Simulation summary

Formula	Symmetry	System	Functional	Remark	Isotropic ²⁹Si hyperfine coupling a [MHz]	Axial ²⁹Si hyperfine coupling b (A∥ = a + 2b) [MHz]
beta-Si3N4	P63/m	interstitial Ta, charge 0, spin 1/2, about S6 symmetry, nucleus: Si with 4 N at 1.73 to 1.74 Å, 5.36 Å from the atom with the most spin, mean of 6 alike	hybrid DFT (HSE06)	the isotropic part lacks core polarization	-0.46	-0.09
4H-silicon carbide	P6₃mc, #186	silicon vacancy, 4H polytype, charge -1, spin 3/2, on the hexagonal site of Si, about C3v symmetry, nucleus: Si with 4 C at 1.89 Å, 4.66 Å from the atom with the most spin, mean of 3 alike	hybrid DFT (HSE06)	the isotropic part lacks core polarization	-1.33	-0.28
alpha-quartz silica	-	chromium substitutional on silicon, charge 0, spin 1, about C2 symmetry, nucleus: Si with 4 O at 1.61 to 1.62 Å, 3.13 Å from the atom with the most spin, mean of 2 alike, the higher in isotropic coupling's size of 2 such	r²SCAN on HSE06 geometries	the isotropic part lacks core polarization	-5.97	-0.83
diamond cubic silicon	Fd3̄m, #227	germanium substitutional complexed with the iron interstitial, charge +1, spin 3/2, about Cs symmetry, nucleus: Si with 4 Si at 2.33 to 2.39 Å and 1 Fe at 2.47 Å, 2.47 Å from the atom with the most spin	hybrid DFT (HSE06)	the isotropic part lacks core polarization	5.11	0.96
zinc blende SiGe	-	copper substitutional on silicon, an ordered alloy, charge -2, spin 1/2, about Cs symmetry, nucleus: Si with 4 Ge at 2.41 Å, 2.41 Å from the atom with the most spin, mean of 2 alike	PBEsol on HSE06 geometries	the isotropic part lacks core polarization	-13.2	-2.89
Si2N2O	Cmc21	Ge on Si's site, charge -1, spin 1/2, about C1 symmetry, nucleus: Si with 1 O at 1.63 Å and 3 N at 1.69 to 1.74 Å, 3.1 Å from the atom with the most spin	hybrid DFT (HSE06)	this charge is never the stable one; the isotropic part lacks core polarization	-9.21	-1.13